3C-SiC (F-43m) with Zn on 6.25% of the C sites (3.0×10²¹ cm⁻³), periodic array of neutral dopants, at the undoped r2SCAN lattice, no spin-orbit coupling by TASK on r2SCAN geometries (remark: not checked against measurements; the valence band edge is ill-defined) → theoretical VBM-referenced mean energy of the in-gap impurity band (IB) for minority spin 1.70 eV, theoretical E_min − EV for the minority-spin impurity band in the band gap 1.51 eV, theoretical energy above Ev of the top of the minority-spin impurity band in the band gap 2.17 eV, degree of filling of the minority-spin dopant band in the forbidden gap 84 %, Zn site-projected character of the minority-spin impurity band (IB) within the bandgap 29 %, combined contribution of the sites adjacent to the Zn dopant to the spin-minority defect band in the gap 30 %
a free-standing (100) film of 6 cation layers cut from polar orthorhombic (Pca21) Hf0.5Zr0.5O2, polar axis c, Hf and Zr in alternate planes, 1×2 cell, bare, doped with 1 Ta for Hf and 1 N for O per 51 Å² cell, dopants in the second cation layer at the face with the lower vacuum level before doping by r2SCAN+rVV10 (remark: not checked against measurements; the doped film is only metastable) → average effective coordination number (ECN) of tantalum atoms 5.4, average Ta bond length 1.995 Å, average q_Bader(Ta) 2.85 e, mean cation CN of N 4, average N bond length 2.180 Å, average q_Bader(N) -1.62 e
reaction Rh(acac)(cod)* → Rh(cyclo[CCH2CH2CHCHCH2CH2CH])(acac)* + H* on Rh(211) precovered with 5.6 CH3 per nm², 1.78 nm² cell, acac: acetylacetonate, cod: 1,5-cyclooctadiene by harmonic transition-state theory on RPBE//rev-vdW-DF2 (remark: may be too fast, as any rise to the separated fragments isn't counted) → log10(sr) at 300 °C, with sr the reactive sticking coefficient without blocking by the layer -39.9
Mo–(CH₃)₃CN bond scission step Mo((CH₃)₃CN)2(N(CH₃)₂)2* → Mo((CH₃)₃CN)(N(CH₃)₂)2* + (CH₃)₃CN* on an Mo(321) surface carrying 7.8 O atoms nm⁻², simulation cell of 1.67 nm² in the surface plane by rev-vdW-DF2 → Mo-N bond length in the transition state (breaking bond) 3.43 Å, ν‡ (magnitude of the imaginary frequency, fixed slab) 129 1/cm, q_Bader(ads) at the TS -1.12 e, ZPVE correction to the forward barrier height -0.04 eV
wet-chemical oxidation of the Si-H bond of SiH₃-H by H₂O₂ with added NH₃ in aqueous solution, +3 explicit H2O, [etchant] = 1 mol/L, preassociated, alternative to the lowest path, single-step oxidation by r2SCAN-D4/SMD//B3LYP-D4 (remark: this method missed its lab check) → Δ‡G at 25 °C (greatest increase from the reactants or any preceding local minimum) 67.4 kJ/mol
hydroxylated monoclinic HfO₂ (001) facet with 7.6 μ-OH groups per nm², F atom (in ClF2; bonded to Cl, and to Hf of the surface) of reacted ClF3 (split into ClF2 (on Hf and O) and F (on Hf)), coverage = 0.95/nm2 by PBEsol ΔSCF on r2SCAN+rVV10 geometries (remark: not checked against measurements; other products may be lower) → ΔBE F 1s vs. gaseous ClF₃ reference averaged over 3 F atoms bonded to Cl -2.99 eV
CHCHO* + O* → CHCO* + OH* on Ir(100) by harmonic transition-state theory on r2SCAN+rVV10//rev-vdW-DF2 (remark: the same calculation in rev-vdW-DF2 missed its lab check on barriers; a much lower path may exist) → log10 of the site-normalized forward rate constant in s⁻¹ at unit coverages, 200 °C -2.7, log10 of the site-normalized forward rate constant in s⁻¹ at unit coverages, 300 °C 0.3, log10 of the site-normalized forward rate constant in s⁻¹ at unit coverages, 400 °C 2.4, log10(k_rev/s⁻¹) at 300 °C, per site at unit coverages -2.2
Al₇BN₈ (#8), Ni_B, ordered structure, atoms exchanged with the bulk elements by r2SCAN with HSE06 band edges (remark: not converged with the cell's size; not checked against measurements) → energy of defect formation with the Fermi level at the gap centre 1.62 eV, stable charge state q at midgap EF -1 e
cubic (B1) Al₀.₆₇Sc₀.₃₃N with 4.17% cation-site Zn and 4.17% anion-site O substitution, relaxed lattice parameters and positions (zero stress), one Al₃₀Sc₁₆Zn₂N₄₆O₂ SQS, no configurational averaging by HSE06 on r2SCAN+rVV10 geometries (remark: the same calculation in r2SCAN+rVV10 missed its lab check) → relative energy with respect to the wurtzite phase 131.4 meV per formula unit
wurtzite GaN (P63mc), S on N's site next to a vacancy of Ga, charge +1, spin 3/2, about C3v symmetry, nucleus: N with 3 Ga at 1.93 to 1.94 Å, with the most spin, mean of 3 alike by r2SCAN on HSE06 geometries (remark: the ground state is unsure; in a test radical the isotropic part was over 25% off the all-electron value) → a_iso(¹⁴N) 20.5 MHz, axial part b of the ¹⁴N hyperfine interaction (A∥ = a_iso + 2b) 12.7 MHz
the product complex of the gas-phase ligand exchange ReCl5 + SiH2Cl2 → ReHCl4 + SiHCl3, triplet by ωB97M-V//ωB97X-D3(BJ) (remark: not checked against measurements; strong spin-orbit coupling is left out) → enthalpy relative to the separated reactants at 298 K -49.0 kJ/mol
a-InGaZnO₄ cooled at a rate of 3 × 10¹² K/s, O atom (bonded to 2 In and 2 Zn; 3.94 Å from the defect) at an O vacancy (charge +2; the missing O was bonded to 2 In, 1 Ga and 1 Zn; nearest metals Zn at 2.3 Å, Ga at 2.3 Å, In at 2.4 Å, In at 2.4 Å and Zn at 3.7 Å) by LAK on r2SCAN geometries (remark: such values missed their lab check; a learned potential made the glass) → nuclear quadrupole coupling constant C_Q of ¹⁷O -1.38 MHz
atomic H adsorbed on Ru(0001) precovered with 1.3 hfac per nm², 1.59 nm² cell, hfac: hexafluoroacetylacetonate by r2SCAN+rVV10//rev-vdW-DF2 (remark: the same calculation in rev-vdW-DF2 missed its lab check on clean surfaces) → ΔE_form, H₂(g) reference -0.72 eV
VN (vanadium nitride) (#187), Ca diffusion via vacancies, V-site substitutional–vacancy pair, vacancy also on the V site by DFT (r2SCAN) (remark: not checked against measurements; a structure wasn't relaxed in its final electronic state) → solute–vacancy binding enthalpy at 0 K (positive when the pair is bound) 0.82 eV
the reaction Al(CH3)* + H* → Al* + CH4* on Al-terminated Ni2Al3(10-11) by optB88-vdW//rev-vdW-DF2 (remark: this method puts whole depositions too far uphill) → reaction energy at infinite separation of the adsorbed species 0.31 eV
4H-SiC (P63mc), Mo on Si's site, 4H polytype, charge +1, spin 1/2, on the quasi-cubic site of Si, about Cs symmetry, nucleus: Si with 4 C at 1.87 to 1.90 Å, 3.08 Å from the atom with the most spin, mean of 2 alike by r2SCAN on HSE06 geometries (remark: the isotropic part lacks core polarization) → isotropic ²⁹Si hyperfine parameter A_iso -46.3 MHz, anisotropic HF interaction constant b for ²⁹Si (defined by A∥ = a + 2b) -2.68 MHz
amorphous indium gallium zinc oxide with an atomic ratio of In:Ga:Zn = 5:1:6, O atom (bonded to 2 In and 2 Zn; 3.49 Å from the defect) at an O vacancy (charge +2; the missing O was bonded to 1 In, 1 Ga and 2 Zn; nearest metals Zn at 1.9 Å, Zn at 2.2 Å, Ga at 2.4 Å, In at 2.6 Å and Zn at 3.1 Å) by DFT (r2SCAN) (remark: not checked against measurements; a learned potential made the glass; without the cell's charged background, about 0.2 eV higher per unit of positive charge; with the core hole its sign may differ) → O 1s binding energy shift in the initial-state approximation, relative to the O mean in the pristine film -0.34 eV, O 1s binding energy shift without final-state effects, relative to the same atom in the absence of the defect -0.10 eV
W-doped Zn₂SnO₄ (P₄₁₂₂) with 6.25% of the Sn sites substituted (7.7×10²⁰ cm⁻³), periodic array of neutral dopants, at the undoped r2SCAN lattice, site symmetry 2 by DFT (r2SCAN) (remark: not checked against measurements) → mean W nearest-neighbour bond length 1.994 Å, distance from W to its closest neighboring atom 1.919 Å, longest first-neighbour distance around the tungsten atom 2.056 Å, magnitude of the W off-centring from the lattice site 0.03 Å, total moment μ_tot per dopant 1.02 μB, mean nearest-neighbour distance at the substitution site in the pristine host 2.076 Å
F-decorated regular Ge-Ge bond near the GeO₂/Ge(001) interface, distance from interface 1 into the Ge: 1.1 Å by hybrid DFT (HSE06) (remark: one site in one model; not checked against measurements) → passivation energy relative to F₂ molecules (negative if exothermic) with the Fermi level at Ge midgap -2.34 eV, passivation energy with HF, releasing 1/2 H₂ (negative if exothermic, Fermi level at Ge midgap) 0.57 eV
amorphous indium gallium zinc oxide with an atomic ratio of In:Ga:Zn = 2:1:1, Ga atom (bonded to 4 O; 3.77 Å from the defect) at an O vacancy holding two H (charge 0; as two H on metals; the missing O was bonded to 1 In, 2 Ga and 1 Zn; nearest metals Ga at 1.7 Å, Zn at 1.8 Å, In at 2.2 Å, Ga at 3.1 Å and In at 3.7 Å) by LAK on r2SCAN geometries (remark: such values missed their lab check; a learned potential made the glass) → ⁷¹Ga quadrupolar coupling constant C_Q 16.1 MHz
one Br guest atom on free-standing monolayer h-BN containing a four-atom pore (one N site and its three neighbours) whose 6 rim atoms each bear one H, where the atom lands by r2SCAN+rVV10 → theoretical E_LUMO − E_HOMO at Γ (74 sheet atoms per periodic cell) 0.51 eV
Nb₃Al (triniobium aluminide) (#223), free-standing 0.49 nm thick (111) film, 7 atomic planes, top and bottom surfaces terminated by aluminum by RPBE on rescaled r2SCAN geometries → N(EF) 1.00 states/(eV atom)
SiO₂/4H-SiC (polar faces), Si atom (bonded to 2 O at 1.59 to 1.92 Å and 2 C at 1.86 to 1.87 Å; 1.9 Å from the defect's centre; 0.6 Å into the 4H-SiC from the interface at the Si face (0001) of 4H-SiC) at a C vacancy (charge +2; 1.3 Å into the 4H-SiC from the interface at the Si face (0001) of 4H-SiC) in a stack by hybrid DFT (HSE06) (remark: one small model of the interface; atoms move off their sites) → q_Si (IAO, ground state) 1.41 e
lone In adatom on stepped Ag(111) at the B step (triangular microfacet) by transition-state theory on PBEsol with r2SCAN+rVV10's prefactor (remark: the same calculation in r2SCAN+rVV10 missed its lab check on barriers; the prefactor is assumed, and may be tenfold off) → rate constant k(25 °C) per path for descent of the step by the exchange mechanism 1.4e+10 s⁻¹, rate constant k(100 °C) per path for descent of the step by the exchange mechanism 3.2e+10 s⁻¹
Zn(C₂H₅)Cl* → Zn(C₂H₅)* + Cl* on Ni(111) by RPBE//rev-vdW-DF2 (remark: no saddle, as the path falls straight to the products; a reactant or product has no intact minimum) → highest energy on the proposed pathway, relative to the vapor-phase reactant -0.45 eV
second transition state in the aqueous cleavage of the Si-H bond of Si(GeH3)3-H (a cluster model of SiGe) by F⁻ with NH4⁺, 3 further explicit waters, etchant at 1 mol/L, its parts already together, associative path; at this point: Si-H breaks and H transfer by B3LYP-D4/C-PCM → silicon–hydrogen separation along the bond to the leaving group 1.929 Å, imaginary-mode frequency νi (magnitude) 460 1/cm
6-cation-layer unsupported (101) slab of anatase TiO₂ (space group I41/amd), 2×1 cell, bare, 1 La on Ti sites and 1 F on O sites per 39 Å² cell, dopants in the outermost cation layer by one-shot HSE06 on r2SCAN+rVV10 orbitals and geometries (remark: not checked against measurements; one-shot gaps come out too wide in this compound; the k-mesh can miss a band edge) → χ (dopant-side surface) 2.20 eV, electron affinity (EA) at the face farther from the dopants 4.24 eV, theoretical band-gap energy (counting any surface states) 4.11 eV
TaSi2 (P6222), dissolved Sn, rich limits set by the pure elements or spontaneous vacancies, ignoring other compounds by RPBE on r2SCAN geometries (remark: the same calculation in r2SCAN missed its lab check) → Ta-rich equilibrium activation enthalpy of diffusion via V_Si, with its most stable site as the zero of energy 1.68 eV, Q (V_Si mechanism, equilibrium, Si-rich, from the most stable site) 2.35 eV
amorphous In-Ga mixed oxide with a molar In-to-Ga ratio of 1:5, O atom (bonded to 2 In and 1 Ga; 2.83 Å from the defect) at interstitial H (charge -1; as H on metal; nearest metals Ga at 1.6 Å, Ga at 1.9 Å, Ga at 2.6 Å, Ga at 2.9 Å and Ga at 3.0 Å) by DFT (r2SCAN) (remark: not checked against measurements; a learned potential made the glass; usually not the lowest form at this charge; without the cell's charged background, about 0.2 eV higher per unit of positive charge; with the core hole its sign may differ) → O 1s binding energy shift in the initial-state approximation, relative to the O mean in the pristine film -0.91 eV, O 1s binding energy shift without final-state effects, relative to the same atom in the absence of the defect 0.00 eV
HfSi₂ (hafnium disilicide) (#63), free-standing 0.92 nm diameter [100] nanowire, wire stoichiometry Hf₅Si₁₀, 15 atoms in the 1D unit cell by DFT (r2SCAN) → fraction of bulk bonds broken in the ideal cut (bond cutoff 3.23 Å) 26 %, undercoordinated atom fraction (as cut, before relaxation) 73 %
amorphous In-Zn mixed oxide with a molar In-to-Zn ratio of 1:5, O atom (of a hydroxyl; neighbours Zn at 1.97 Å (which has 5 O), Zn at 2.05 Å (5 O), Zn at 2.09 Å (5 O); H at 0.969 Å; 0.97 Å from the defect) at interstitial H (charge +1; as a hydroxyl; nearest metals Zn at 2.4 Å, Zn at 2.5 Å, Zn at 2.5 Å, Zn at 2.6 Å and Zn at 2.6 Å), convolved with a 1 eV broadening function, energies calibrated on the observed peak of ZnO by r2SCAN with half a core hole (remark: not checked against measurements; a learned potential made the glass; includes a lasting rearrangement of the glass) → oxygen K-edge photoabsorption cross section at peak 1 of 2 1.61 Mb, O K-edge XAS intensity at the top of peak 2 of 2 (as a cross section) 0.75 Mb
(2×1) Ge(100) with one hydrogen atom chemisorbed on each atom of the surface dimers, etch step (*Ge)Ge(OH)3 + H2O(g) + NH3(g) → *GeH + Ge(OH)4(g) + NH3(g) (H2O breaking the last Ge-Ge back bond, with NH3 as the proton's relay; once the site has reacted with 2 H2O), periodic slab with a lateral area of 1.28 nm² by transition-state theory on HSE06-D3(BJ)//r2SCAN+rVV10 (remark: r2SCAN+rVV10 missed its lab check on barriers; the products lie above the transition state) → log₁₀ of the surface reaction rate constant k (s⁻¹) from the adsorbed state at 25 °C -1.5, log₁₀ of the surface reaction rate constant k (s⁻¹) from the adsorbed state at 250 °C 5.2, log₁₀ of the surface reaction rate constant k (s⁻¹) from the adsorbed state at 600 °C 8.8